{"formula": "SiC", "sg": "#216", "case": "interstitial boron at the 90° Shockley partial with an carbon core, Burgers vector 1/6⟨112⟩, line along ⟨110⟩, glide plane (111), core structure: glide set, with the double-period reconstruction, one defect per 12.3 Å of line", "xc": "r2SCAN", "remark": "this method missed its lab check in Si", "binding energy to the dislocation (positive = attractive) for a mid-gap Fermi level, charge state +1 at the core and +3 in the bulk [eV]": 4.67, "dislocation binding energy of the defect with charge +1, positive if attractive [eV]": 5.05}
{"formula": "Si", "sg": "#227", "case": "Al interstitial at the perfect screw dislocation, Burgers vector 1/2⟨110⟩, line along ⟨110⟩, core structure: glide set, reconstructed with a double period, one defect per 15.4 Å of line", "xc": "r2SCAN", "remark": "this method missed its lab check", "binding energy to the dislocation (positive = attractive) for a mid-gap Fermi level, charge state 0 at the core and +1 in the bulk [eV]": 1.34, "dislocation binding energy of the defect with charge +1, positive if attractive [eV]": 1.15}
{"formula": "GaN", "sg": "#186", "case": "substitutional F on the N site at a pure-edge threading dislocation (b = a), Burgers vector 1/3⟨11-20⟩, line along [0001], glide plane (1-100), core structure: 5/7 ring, one defect per 10.4 Å of line", "xc": "r2SCAN", "remark": "this method missed its lab check in Si", "dislocation binding energy (positive = attractive), E_F at 51% of the gap above the VBM, charge 0 at the core and +2 in the bulk [eV]": 2.84, "dislocation binding energy of the defect with charge +1, positive if attractive [eV]": 3.82, "dislocation binding energy of the defect with charge 0, positive if attractive [eV]": 4.62}
{"formula": "W", "sg": "Im-3m", "case": "interstitial C at the 1/2⟨111⟩ 71° mixed dislocation, Burgers vector 1/2⟨111⟩, line along ⟨111⟩, glide plane (110), one defect per 8.2 Å of line", "xc": "RPBE on PBEsol geometries", "remark": "the same calculation in r2SCAN missed its lab check", "binding energy to the dislocation (positive = attractive) [eV]": 1.73}
{"formula": "GaAs", "sg": "#216", "case": "Ga vacancy at the As core of the 60° perfect dislocation, Burgers vector 1/2⟨110⟩, line along ⟨110⟩, glide plane (111), core structure: glide set, with a 5/7 ring and a single period, one defect per 16.0 Å of line", "xc": "r2SCAN", "remark": "this method missed its lab check in Si; includes the potential of a charged line, which depends on the cell", "binding energy to the dislocation (positive = attractive) for a mid-gap Fermi level, charge state +1 at the core and -2 in the bulk [eV]": 1.84, "dislocation binding energy of the defect with charge +1, positive if attractive [eV]": 2.60, "dislocation binding energy of the defect with charge -1, positive if attractive [eV]": 2.04}
{"formula": "InP", "sg": "#216", "case": "In-site Cu impurity at the Lomer edge dislocation with P core, Burgers vector 1/2⟨110⟩, line along ⟨110⟩, glide plane (001), core structure: 5/7 ring, one defect per 16.7 Å of line", "xc": "r2SCAN", "remark": "this method missed its lab check in Si; includes the potential of a charged line, which depends on the cell; the crystal between the cell's cores is strongly sheared", "segregation energy to the dislocation with E_F at VBM + 0.37 eV, sign chosen so that positive means attraction [eV]": 1.02, "segregation energy to the dislocation with E_F at VBM + 0.61 eV, sign chosen so that positive means attraction [eV]": 0.92}
{"formula": "Pt", "sg": "#225", "case": "helium interstitial at the 60-degree dislocation with a 1/2⟨110⟩ Burgers vector, slip vector 1/2⟨110⟩ on (111), line sense along ⟨110⟩, one defect per 8.3 Å of dislocation length", "xc": "r2SCAN on PBEsol geometries", "remark": "this method missed its lab check in other metals", "binding energy to the dislocation (positive = attractive) [eV]": 2.48}
{"formula": "Ta", "sg": "#229", "case": "N interstitial at a ⟨100⟩ edge dislocation, Burgers vector b = ⟨100⟩, ξ = ⟨011⟩, glide on (011), linear defect density of 1 per 9.3 Å", "xc": "r2SCAN on PBEsol geometries", "remark": "this method missed its lab check", "binding energy to the dislocation (positive = attractive) [eV]": 0.52}